DFT results

- Ti₉Al₃C₂N in P-3m1: PET-OMat-S (machine-learned potential) E_mix (ref. Ti₃AlN and Ti₃AlC, both Pm-3m) -2.296 meV/atom
- La₂PdSi₃ in P6/mmm, neutral antisite palladium on the lanthanum sublattice (next to 12 Si), 24 atoms/cell: r2SCAN+SOC electronic density of states near the Fermi level (within about 0.4 eV) 0.422 states/eV per atom
- Y₅RuIn₄ in P4/mmm: r2SCAN meta-GGA a-axis lattice constant 3.553 Å, c lattice constant 19.84 Å
- AlIn₃NPAs₂ in Pmm2: GAM cell volume per atom 24.0 Å^3/atom
- Ca₃Mg₂Zn₂, (100)-oriented film, thickness ≈ 11 Å, indices referred to the ordered cell, Al substituted for the outermost Mg: HSE06 hybrid DFT work function Φ 3.42 eV
- Rh₂CoSn in I4/mmm, (100)-oriented surface, 8.0 Å thick: MS1 net magnetic moment μ 0.59 μB per atom
- SnGe5S6, sheet: GGA-PBEsol mixing energy relative to isostructural GeS and SnS sheets 4.715 meV/atom
- Sr₄N₂BrI in R-3m, carbon atom occupying a nitrogen lattice site, 1/8 substitution: HSE06 hybrid DFT (remark: doubtful: differences from other cells or methods may come from unequal k-meshes, smearings or other settings) highest spin moment of any atom 0.316 μ_B
- FeCo₆Ni₂ in C2/m: r2SCAN meta-GGA E_form -0.03 eV atom⁻¹
- Sc₃VRu₄ in R-3m, titanium atom occupying a vanadium lattice site, 1/4 substitution: GGA-PBEsol electronic density of states near the Fermi level (within about 0.4 eV) 0.672 states/eV per atom
- ordered CaSe₀.₅Te₀.₅ in P4/mmm, arsenic atom occupying a selenium lattice site, with 10% arsenic: HSE06 hybrid DFT computed widest DOS gap near the Fermi level EF 1.331 eV, computed electronic gap between occupied and empty levels 0.874 eV, net spin magnetization integrated over the cell 1 μ_B
- Sc4Rh8TlInAl2 in I4/mmm: PET-OMAD-S (machine-learned potential) bulk modulus 161 GPa